Simulation summary

orthorhombic Sr2Hf2SiCl5 (space group Immm)
functional: vdW-DF2
heat of formation: -1.82 eV per atom

Nb2Ti3N5 (space group Immm)
functional: DFT (PBEsol)
mass density: 6.768 g/cm3
mean distance to the closest neighbouring atom: 2.110 angstrom
lattice parameter a: 2.998 angstrom
cell length b: 4.273 angstrom
c lattice constant: 15.30 angstrom
average Nb-site bond length (6 nearest neighbors): 2.178 angstrom

orthorhombic SbNbCl4I4 (space group Pmmm)
functional: PBE+D3(BJ)
DOS within ~0.2 eV of EF: 0.304 states/eV per atom

InGa2Sb3 (space group C222)
functional: DFT (PBEsol)
modulus of rigidity (Hill average): 25.62 GPa
VRH Young's modulus: 65.22 GPa
polycrystalline Poisson's ratio ν (Hill average): 0.273
Vickers hardness predicted by an empirical model: 3.869 GPa
aggregate compressional wave velocity VP: 3.820 km s⁻¹
transverse elastic wave velocity in the polycrystal: 2.135 km s⁻¹